DFT results

| compound | space group | system | lab value | method | remark | CBM depth below vacuum [eV] |
|---|---|---|---|---|---|---|
| Cd3S2Te | P3m1 | (11-20) surface, thickness t = 6.4 Å | - | HISS+SOC | - | 3.62 |
| Ga2AlP2Sb | Cm | (010) surface, thickness t = 4.0 Å | - | LDA | - | 3.77 |
| CuInS2 | Pna21 | (010) surface, 15.5 Å film | CuInS2 (chalcopyrite, I-42d): electron affinity = 4.04 eV | r²SCAN+D3(BJ) | - | 4.38 |
| LaH2I | P-3m1 | sheet, 1 layer | - | PBEsol+D3 | - | 3.71 |
| Cs2PdH4 | P42/mnm | (100) surface, thickness t = 6.1 Å | - | BEEF-vdW | - | 1.67 |
| KLi2LuSb2 | P-3m1 | (11-20) surface, thickness t = 9.2 Å | - | HSE06 | - | 2.33 |
| KIrF6 (potassium hexafluoroiridate(V)) | - | (11-20) thin film, ~8 Å thick, indexed on the ordered crystal's axes, outermost F replaced by Br | - | HSE06 | doubtful: the cells may be in different spin or electronic states, so their differences needn't come from the stated change | 5.72 |
| ordered Mg0.5Cd0.5S0.5Se0.5 | Pmn21 | (100) surface, thickness t = 4.2 Å | - | HSEsol | - | 3.24 |
| ZrSnO4 | C2/c | (001) surface, thickness t = 7.6 Å | - | TASK | - | 2.63 |
| CsBr (cesium bromide) | P63/mmc | (10-10) surface, thickness t = 12.9 Å | - | r2SCAN | - | 0.47 |
| BaTlAs | P3m1 | (11-20) surface, thickness t = 6.9 Å | - | HSE06 | - | 2.43 |
| Al3PAs2 | C2 | (100) surface, thickness t = 5.9 Å | - | PBEsol | - | 5.18 |
| ordered W0.4Mo0.6S1.8Se0.2 | - | neutral Se antisite on the S site (SeS) (site 1 of 9) in a sheet, calculated in a cell of 30 atoms | - | HSE06 | doubtful | 3.78 |
| MnNi2S6 | C2/m | 2D slab, 1L nanosheet | - | MS1 | - | 5.32 |
| Cu2SiSSe2 | Cmc21 | (100) surface, thickness t = 11.4 Å | - | MS-PBEl | - | 3.27 |
| ordered InP0.75Sb0.25 | - | (11-20) thin film, approx. thickness: 11 Å, orientation: {110} (parent cubic basis) | - | PBEsol | - | 4.14 |
| Zn3SSeTe | Imm2 | (100) surface, thickness t = 8.1 Å | - | PBEsol | - | 3.74 |
| BaSrSi | F-43m | (110) surface, thickness t = 10.9 Å | - | r2SCAN | - | 2.31 |
| AlHfNbO6 | P42nm | (100) surface, 9.3 Å film | - | r²SCAN+rVV10 | - | 4.86 |
| Ga2AlSb3 | Cmc21 | (100) surface, 19.4 Å film | - | r²SCAN+D3(BJ)-ATM | - | 3.77 |
| PbTe2 | Pnnm | (001) surface, 11.8 Å film | - | HSE06 | - | 4.08 |
| VPt3S2Se6 | - | Rh substituting for Pt (site 3 of 3) in a sheet, 11.1% Rh | - | HSE06 | - | 5.62 |
| ordered WS1.5Se0.5 | P21/m | 2D slab, 2-layer | - | vdW-DF-cx | - | 3.73 |
| MgCdZnTe3 | - | (010) thin film, ~9 Å thick, indexed on the ordered crystal's axes, outermost Te replaced by S | - | vdW-DF-C09 | - | 3.93 |
| MgCd2SSe2 | Immm | (010) surface, thickness t = 11.0 Å | - | PBEsol | - | 4.65 |
| SrIn2I4 | C2/m | (001) surface, thickness t = 16.4 Å | - | r2SCAN | - | 2.80 |
| Bi2O2Se (bismuth oxyselenide) | C2/c | (001) surface, thickness t = 8.6 Å | - | PBEsol | - | 4.06 |
| GeSi3 | Pmmn | (001) surface, 16.4 Å film, hydrogen-capped | - | EV93 | - | 3.38 |
| Ge3SSeTe | Cm | (010) surface, thickness t = 4.0 Å | - | LDA | - | 4.18 |
| GeSi6C | R3m | (11-20) surface, 3.7 Å film | - | r2SCAN | - | 4.48 |
| Li2AgAsS4 | I-42m | (100) surface, thickness t = 5.5 Å | - | r²SCAN+rVV10 | - | 3.86 |
| Rb2PdN2O4Cl2 | Cmce | (100) surface, thickness t = 7.6 Å | - | HSE06 | - | 2.65 |